DFT results

* Na3TaS4 (space group P-43m), neutral Ta vacancy, 32-atom cell, from the pure elements: PET-OMat-S (machine-learned potential) defect formation energy 9.28 eV
* 2H-AlN, V_N^× center, 36-atom cell, N-rich: DFT-PBEsol (remark: doubtful: it includes the strain energy of another functional's geometry) defect formation energy 6.09 eV
* HfZrN2 (space group P-3m1), V_N^× center (next to 3 Hf and 3 Zr), 32-atom cell, from the pure elements: DFT-PBE (remark: doubtful: it includes the strain energy of another functional's geometry) defect formation energy 3.47 eV
* Ru4GeSi3 (space group R3), V_Ru^× center (next to 2 Ge, 6 Ru and 5 Si), 32-atom cell, from the pure elements: DFT-PBEsol defect formation energy 1.35 eV
* Ag3CuNi2Sn2 (space group Amm2), neutral Ni-on-Cu antisite, 32-atom cell, from the pure elements: DFT-r2SCAN (remark: doubtful: it includes the strain energy of another functional's geometry) defect formation energy -0.12 eV
* Sn2SeTe (space group R-3m), V_Se^× center, 28-atom cell, from the pure elements: DFT-PBEsol (remark: doubtful) defect formation energy 1.95 eV
* Hf6AlSiC4 (space group P-6m2), Si_i^× center, 36-atom cell, from the pure elements: DFT-PBE defect formation energy 0.08 eV
* InAlSb2 (space group P3m1), Al_Sb^× center (next to 1 Al and 3 In), 36-atom cell, from the pure elements: optB88-vdW (remark: doubtful: it includes the strain energy of another functional's geometry) defect formation energy 1.19 eV
* Mo2Se3Te (space group P3m1), neutral Te vacancy, 24-atom cell, from the pure elements: PET-OMat-S+D3(BJ) (machine-learned potential) defect formation energy 2.54 eV
* Sn2Ge3Si3 (space group P1), neutral Ge vacancy (next to 2 Ge and 2 Si), 32-atom cell, from the pure elements: DFT-PBEsol defect formation energy 1.81 eV
* Ba2Ag2CS (space group P-6m2), S_i^× center, 24-atom cell, from the pure elements: MACE-MPA-0 (machine-learned potential) defect formation energy 1.99 eV
* CdZnSSe (space group P3m1), Se_S^× center, under -1.5% of biaxial strain in the (0001) plane (on the ordered crystal's own axes), 36-atom cell, from the pure elements: MACE-MPA-0 (machine-learned potential) defect formation energy 0.17 eV
* Li2NbBiO6 (space group R3), V_Bi^× center, 40-atom cell, from the pure elements: MACE-MPA-0 (machine-learned potential) defect formation energy 4.98 eV
* ZrNbN2 (space group P-6m2), N_i^× center, 36-atom cell, from the pure elements: PET-MAD-S 1.6 (machine-learned potential) defect formation energy 3.89 eV
* LaBeSbO (space group P4/nmm), neutral Be-on-Sb antisite, 32-atom cell, from the pure elements: DFT-PBE defect formation energy 2.61 eV
* Zr6CN3 (space group R3), V_N^× center (site 2 of 3), 30-atom cell, from the pure elements: DFT (LDA) (remark: doubtful: it includes the strain energy of another functional's geometry) defect formation energy 4.64 eV